Simulation summary

According to r2SCAN with semicore states, an O atom (bonded to 3 In at 2.05 to 2.12 Å) in amorphous In-Ga oxide (In:Ga = 1:1) (defect-free, quenched sample 5) (remark: such values missed their lab check; a learned potential made the glass) has a C_Q(¹⁷O) of 4.54 MHz.
At the HSE06 on r2SCAN geometries level, an O atom (bonded to 1 Ga and 3 Zn; 2.70 Å from the defect) at an O vacancy holding one H (charge -1; as H on metal; the missing O was bonded to 2 In and 2 Zn; nearest metals In at 1.7 Å, Zn at 1.9 Å, In at 2.1 Å, Zn at 2.4 Å and Ga at 3.4 Å) in a-InGaZnO₄ (cooling rate 3 K/ps) (remark: such values missed their lab check; a learned potential made the glass; it may ionize in a larger cell; metals trap two of the electrons, and in HSE06 such forms are almost never as stable as charge +1) shows a C_Q(¹⁷O) of -2.91 MHz.